Computed values

According to MACE-MPA-0+D3(BJ) (machine-learned potential), cubic Cu8SeO3 in No. 216 (remark: doubtful: the cell and its end members may not have kept one structure) has an energy of mixing from Cu2O and Cu2Se in the Pn-3m structure of 104.8 meV/atom. At the HSE06 hybrid DFT level, cubic Cu8Se3O in No. 216 (remark: doubtful: the cell and its end members may not have kept one structure) shows an energy of mixing from Cu2O and Cu2Se in the Pn-3m structure of 84.31 meV/atom. According to DFT-LDA, Cu4SeO in P-43m (remark: doubtful: the cell and its end members may not have kept one structure) has an energy of mixing from Cu2O and Cu2Se in the Pn-3m structure of -7.035 meV/atom.